{"formula": "cubic boron monoarsenide", "sg": "F4̄3m, No. 216", "case": "Oᵢ center, in the lowest-energy configuration along its migration path", "xc": "GGA-PBEsol", "remark": "not checked against measurements", "lowest principal elastic dipole moment at charge 0 (positive sign: defect expands the lattice) [eV]": 2.6, "middle principal value of the elastic dipole tensor Pij at q = 0 (positive = expands the crystal) [eV]": 3.8, "highest principal component of the elastic dipole tensor, P_max (charge state 0, positive for expansion of the host) [eV]": 25.0}
{"formula": "beta-Ga2O3", "sg": "C2/m", "case": "C on O's site, in its lowest form at each charge", "xc": "HSE", "remark": "not checked against measurements", "lowest principal elastic dipole moment at charge 0 (positive sign: defect expands the lattice) [eV]": -5.1, "middle principal value of the elastic dipole tensor Pij at q = 0 (positive = expands the crystal) [eV]": 10.1, "highest principal component of the elastic dipole tensor, P_max (charge state 0, positive for expansion of the host) [eV]": 11.3}